Computed values

## HfTi5Nb2N8 (space group I4/mmm)
optB88-vdW results
mean density of states in a window of roughly ±0.4 eV centred on EF: 0.442 states/eV per atom

## tetragonal BaVNiAs2 (space group No. 119), copper substitutional on nickel, 1 in every 5 substituted
BEEF-vdW results
mean density of states in a window of roughly ±0.4 eV centred on EF: 0.476 states/eV per atom
spin polarization around the Fermi energy: 50.39 %
M_tot per cell: 5.986 μ_B
largest atomic spin magnetic moment: 1.362 μ_B